First-principles data

Crystal & Symmetry & Method & Surface energy [J/m²] \\
\hline
Ba$_{24}$I$_{29}$KSb$_{6}$(201) & #12 & r²SCAN & 0.12 \\
CNTi$_{2}$(001) & #141 & r²SCAN & 1.64 \\
N$_{9}$O$_{3}$Zr$_{8}$(0001) & #148 & r²SCAN & 1.27 \\
AlCd$_{11}$PTe$_{15}$Zn$_{4}$(11$\bar{1}$) & #8 & r²SCAN & 0.27 \\
N$_{2}$O$_{6}$Ra(100) & #205 & r²SCAN+rVV10 & 0.34 \\
MgO$_{6}$Pb$_{2}$Te(10$\bar{1}$1) & #148 & r²SCAN+rVV10 & 1.10 \\
GeNNb$_{2}$(001) & #63 & r²SCAN & 1.16 \\
Ge$_{2}$Rh$_{2}$Sm(103) & #129 & r²SCAN & 1.33 \\